At the DFT-HSE06 level, an O vacancy near the interface of amorphous Al2O3 on ZnO(11-20) (0.5 Å into the ZnO from interface 1, at a site bonded to 1 Al + 3 Zn) (remark: one site in one model; a metastable level; this method missed its lab check; includes rebonding) shows a position of the vertical +1 → +2 level above the top of the valence band of ZnO of 0.81 eV, a relaxation energy after the vertical transition from charge +1 to +2 of 1.51 eV and a ΔQ (+2/+1) of 7.4 amu^½ Å.